rock-salt LaSe; LDA; lattice parameter along the a axis: 5.982 Å; vs measured: a = 6.06 Å (rock-salt)
CaZnBiF (space group P4/nmm, no. 129); r2SCAN; lattice parameter along the a axis: 4.225 Å; c-axis lattice parameter: 9.330 Å; ρ_calc: 6.647 g/cc; mean nearest-neighbour (NN) spacing: 2.596 Å; separation of the closest pair of atoms: 2.409 Å
beta-BaZn₂As₂, phosphorus at the arsenic position (PAs), 1 in 10; r2SCAN; lattice parameter along the a axis: 4.103 Å; c-axis lattice parameter: 13.60 Å; doped-site bond distance d_avg, averaged over the 4 nearest neighbours: 2.473 Å; change in cell volume per atom: -0.764 %
InGaN2 (space group P3m1), P substituting for N (site 2 of 6), 1 in 18; PBE; lattice parameter along the a axis: 3.431 Å; c-axis lattice parameter: 16.91 Å; doped-site bond distance d_avg, averaged over the 4 nearest neighbours: 2.374 Å; change in cell volume per atom: 3.306 %